Calculated properties

amorphous MgAl2O4, one N2 molecule, at one cell's bottleneck, in a ring of 5 Al, 1 Mg and 6 O atoms, centred 1.71 Å from the nearest atom of the undisturbed glass, closest contact N to O 2.21 Å by r2SCAN+rVV10 (remark: a learned potential made the glass; bonds of the glass change; the gas is partly an ion, which semilocal DFT favours; a lower path may be missing) → length of the jump through the saddle point 1.8 Å, maximum displacement of any glass atom between the initial and final states of the hop 1.4 Å, energy barrier for that single jump from its higher-energy side at coarser settings 0.48 eV, hopping barrier for that one jump from its deeper minimum, using coarser settings 0.68 eV
Ga2O3 in non-crystalline form, one Ar atom, in the limiting constriction of one cell, whose centre lies 2.05 Å from the nearest atom of the undistorted network, shortest contact 2.48 Å for Ar···Ga by r2SCAN+rVV10 (remark: a learned potential made the glass; bonds of the glass change; one of the path's saddles is unconfirmed, so the barrier may be too low; a lower path may be missing) → length of the jump through the saddle point 1.0 Å, maximum displacement of any glass atom between the initial and final states of the hop 1.3 Å, energy barrier for that single jump from its higher-energy side at coarser settings 0.38 eV, hopping barrier for that one jump from its deeper minimum, using coarser settings 0.61 eV
BSG (Si30B8O72, B:Si = 4:15), one HF molecule, at one cell's bottleneck, in a ring of 6 Si, 2 B and 8 O atoms, centred 2.03 Å from the nearest atom of the undisturbed glass, closest contact H to O 1.54 Å by r2SCAN+rVV10 (remark: the glass is a bond-switching model) → length of the jump through the saddle point 4.2 Å, maximum displacement of any glass atom between the initial and final states of the hop 0.3 Å, energy barrier for that single jump from its higher-energy side at coarser settings 0.22 eV, hopping barrier for that one jump from its deeper minimum, using coarser settings 0.64 eV
SnO2 in non-crystalline form, one Ar atom, at one cell's bottleneck, in a ring of 5 Sn and 5 O atoms, centred 1.59 Å from the nearest atom of the undisturbed glass, closest contact Ar to O 2.43 Å by r2SCAN+rVV10 (remark: a learned potential made the glass; bonds of the glass change; a lower path may be missing) → length of the jump through the saddle point 5.6 Å, maximum displacement of any glass atom between the initial and final states of the hop 1.2 Å, energy barrier for that single jump from its higher-energy side at coarser settings 2.26 eV, hopping barrier for that one jump from its deeper minimum, using coarser settings 3.20 eV
MgSiO3 in non-crystalline form, one N2 molecule, at one cell's bottleneck, in a ring of 3 Mg, 3 Si and 6 O atoms, centred 1.86 Å from the nearest atom of the undisturbed glass, closest contact N to O 2.41 Å by r2SCAN+rVV10 (remark: a learned potential made the glass; bonds of the glass change; one of the path's saddles is unconfirmed, so the barrier may be too low; a lower path may be missing) → length of the jump through the saddle point 3.3 Å, maximum displacement of any glass atom between the initial and final states of the hop 2.3 Å, energy barrier for that single jump from its higher-energy side at coarser settings 0.60 eV, hopping barrier for that one jump from its deeper minimum, using coarser settings 2.07 eV
hydrogenated amorphous silicon carbonitride (SiCN:H) with 21% H (modelled as Si46N32C26H28), one HCl molecule, at one cell's bottleneck, in a ring of 10 Si, 6 C and 4 N atoms, centred 1.77 Å from the nearest atom of the undisturbed glass, closest contact H to H 1.42 Å by r2SCAN+rVV10 (remark: the glass is a bond-switching model; for the intact gas, which may also react with the glass) → length of the jump through the saddle point 4.9 Å, maximum displacement of any glass atom between the initial and final states of the hop 0.4 Å, energy barrier for that single jump from its higher-energy side at coarser settings 0.88 eV, hopping barrier for that one jump from its deeper minimum, using coarser settings 1.02 eV
TiSi2O6 in non-crystalline form, one NH3 molecule, at one cell's bottleneck, in a ring of 5 Ti, 7 Si and 12 O atoms, centred 1.95 Å from the nearest atom of the undisturbed glass, closest contact H to O 2.20 Å by r2SCAN+rVV10 (remark: a learned potential made the glass; a lower path may be missing) → length of the jump through the saddle point 2.2 Å, maximum displacement of any glass atom between the initial and final states of the hop 0.8 Å, energy barrier for that single jump from its higher-energy side at coarser settings 0.58 eV, hopping barrier for that one jump from its deeper minimum, using coarser settings 1.05 eV